Computed values

| crystal | symmetry | case | method | remark | result |
|---|---|---|---|---|---|
| WCo intermetallic | R-3m | (11-20) surface, 8.0 Å thin film | DFT (r2SCAN) | - | nearest-neighbor distance averaged over all atoms 2.477 Å; geometric slab thickness excluding atomic radii 6.414 Å; minimum atomic pair distance r_min 2.405 Å |
| MgPd2Au5 | Pbam | neutral Au-on-Pd antisite, 32-atom cell | TASK | - | density of states within about 0.4 eV of the Fermi energy 0.235 states/eV per atom |
| K2SrZn2S4 | C2/m | Sb substituting for S (3-fold site), 1 in 24 | DFT (PBEsol) | - | energy of substitution 2.85 eV |
| PuOsB4 | Cmmm | - | DFT (PBEsol) | not the ground state | unit-cell edge length a 7.327 Å; length of lattice vector b 9.386 Å; unit-cell edge length c 3.490 Å |
| Sr2LaCoMnO7 | I4mm | N_O (next to 1 Co and 1 Mn), site fraction 1/28 | DFT (PBEsol) | - | density of states within about 0.4 eV of the Fermi energy 0.317 states/eV per atom; DOS spin polarization near EF -32.30 %; maximum local spin moment 2.594 μB |
| rhombohedral perovskite LaAlO3 | - | substitutional vanadium on the lanthanum site, site fraction 1/8 | DFT (PBEsol) | - | unit-cell edge length a 5.328 Å; unit-cell edge length c 13.11 Å; atomic volume change ΔΩ/Ω0 -0.508 % |
| FrKCl2 (francium potassium chloride) | R-3m | (11-20) surface, 9.3 Å thin film | HLE16 | - | ionization potential 6.81 eV |
| Ga6AlBP4Sb4 | Cm | - | DFT (r2SCAN) | - | theoretical density 4.790 g/cm³; nearest-neighbor distance averaged over all atoms 2.346 Å; unit-cell edge length a 26.43 Å; length of lattice vector b 4.013 Å; unit-cell edge length c 7.006 Å; lattice angle β of the conventional cell 95.30 ° |
| La2Ir2Pt2P3 (lanthanum iridium platinum phosphide) | I-4m2 | (1 0 0) surface, 4.1 Å thin film | HISS | - | density of states within about 0.2 eV of the Fermi energy 0.442 states/eV per atom |
| Ti3TaMn2 intermetallic | P4/mmm | (1 1 0) surface, 8.4 Å thin film | DFT (PBEsol) | - | density of states within about 0.2 eV of the Fermi energy 1.104 states/eV per atom |
| La4HF3Cl8 | Imm2 | - | PBEsol+D3(BJ) | - | computed energy gap 3.76 eV |
| Sc2IrBiO8 (scandium iridium bismuth oxide) | Cmmm | neutral Bi_Sc, periodic cell with 24 atoms | hybrid DFT (HSE06) | not the ground state; doubtful: the moment doesn't fit the electron count, so bands are partly filled on this k-mesh | computed maximum gap around the Fermi energy 0.490 eV; computed HOMO-LUMO gap 0.000 eV; total magnetic moment per cell 3 μB; maximum local spin moment 1.201 μB |
| Ni5As (nickel arsenide) | C2/m | - | PET-OMat-S (machine-learned potential) | - | formation energy per atom -0.10 eV atom⁻¹ |
| Ge7S2Se3Te2 | Cm | Bi substituting for Te (site 2 of 2), 1 in 6 | N12 | - | computed HOMO-LUMO gap 0.000 eV |
| Mg2Si (magnesium silicide) | P4/nmm | (1 0 0) surface, 4.1 Å thin film | hybrid DFT (HSE06) | doubtful: it includes the strain energy of another functional's geometry | γ_surf 0.66 J m⁻² |
| TaPd14Cu intermetallic | P4/mmm | neutral Cu_Pd (site 3 of 5), 32-atom supercell, referenced to the pure elements | DFT (PBEsol) | - | formation energy 0.04 eV |